Calculations on 1-octanethiol adsorbed on methylated a-SiO2 (SiOCH model) with 2.8 Si-CH3 and 1.4 OH per nm² (2.90 nm² periodic slab model) with transition-state theory on HSE06-D3(BJ)//r²SCAN+rVV10 (remark: not checked against measurements; one patch of a glass that a learned potential made; the slab may have a lower form) yield an Arrhenius E_des for intact molecular desorption at 250 °C of 0.90 eV, a base-10 logarithm of the rate constant for desorption of the intact molecule in s⁻¹ at 150 °C of 8.0, a base-10 logarithm of the rate constant for desorption of the intact molecule in s⁻¹ at 250 °C of 10.1, a base-10 logarithm of the rate constant for desorption of the intact molecule in s⁻¹ at 350 °C of 11.5 and a base-10 logarithm of the rate constant for desorption of the intact molecule in s⁻¹ at 450 °C of 12.4.
Calculations on the first transition state in the aqueous cleavage of the Si-Cl bond of Si(OSiH3)3-Cl (a cluster model of SiO2 with leftover Cl) by water (helped by HF) (3 further explicit waters, etchant at 1 mol/L, associative path; at this point: Si-O forms) with ωB97M-V/SMD//B3LYP-D4 yield a Si(central)–Cl(leaving) Wiberg index of 0.71, a partial charge on the central Si from IAO population analysis of 1.76 e, an IAO partial charge of the leaving chlorine atom of -0.44 e and a Wiberg index of the developing Si···O bond of 0.19.